First-principles data

When an unsupported (011) nanosheet comprising 8 cationic layers of m-ZrO2 (P21/c) (pristine surfaces, ε_biaxial = -3%) is calculated with r2SCAN+rVV10 (remark: not checked against measurements), the effective coordination number (ECoN) of cation layer 1, counted from the surface (average of the two surfaces) is 5.0, the effective coordination number (ECoN) of cation layer 2, counted from the surface (average of the two surfaces) is 6.1, the effective coordination number (ECoN) of cation layer 3, counted from the surface (average of the two surfaces) is 6.6 and the effective coordination number (ECoN) of cation layer 4, counted from the surface (average of the two surfaces) is 6.7.

We ran r2SCAN+rVV10 on a free-standing (001) film of 6 cation layers cut from polar orthorhombic (Pca21) Hf0.5Zr0.5O2 (polar axis c, Hf and Zr in alternate planes, with 2 × (OH⁻ added on the positive face and H⁺ added on the negative face) per 26 Å² cell, faces named by its polarization as cut) (remark: not checked against measurements; the film left that phase as it relaxed, and what it became depends on the search) and found that its ECoN in cation layer 1 (numbered from the positive face of the polarization) is 6.2, its ECoN in cation layer 2 (numbered from the positive face of the polarization) is 6.6, its ECoN in cation layer 3 (numbered from the positive face of the polarization) is 6.7, its ECoN in cation layer 4 (numbered from the positive face of the polarization) is 6.7, its ECoN in cation layer 5 (numbered from the positive face of the polarization) is 6.6 and its ECoN in cation layer 6 (numbered from the positive face of the polarization) is 6.2.

When a substrate-free HfO2 film with a thickness of 6 cation layers, cut parallel to the (001) plane of the polar Pca21 crystal (2 adsorbed H2O per face in a 26 Å² cell, negative face given 1 H⁺ taken from the positive face, polar direction c) is calculated with r2SCAN+rVV10 (remark: not checked against measurements), the ECoN in cation layer 1 (numbered from the positive face of the polarization) is 6.8, the ECoN in cation layer 2 (numbered from the positive face of the polarization) is 6.8, the ECoN in cation layer 3 (numbered from the positive face of the polarization) is 6.8, the ECoN in cation layer 4 (numbered from the positive face of the polarization) is 6.8, the ECoN in cation layer 5 (numbered from the positive face of the polarization) is 6.7 and the ECoN in cation layer 6 (numbered from the positive face of the polarization) is 6.8.

We ran r2SCAN+rVV10 on a free-standing (001) film of 7 cation layers cut from θ (C2/m) Al2O3 (indexed on a 11.8 × 2.9 × 5.6 Å cell, bare) (remark: not checked against measurements) and found that its effective coordination number in cation layer 1, counted from the surface with the higher vacuum level is 4.0, its effective coordination number in cation layer 2, counted from the surface with the higher vacuum level is 4.9, its effective coordination number in cation layer 3, counted from the surface with the higher vacuum level is 4.9, its effective coordination number in cation layer 4, counted from the surface with the higher vacuum level is 4.9, its effective coordination number in cation layer 5, counted from the surface with the higher vacuum level is 4.9 and its effective coordination number in cation layer 6, counted from the surface with the higher vacuum level is 4.8.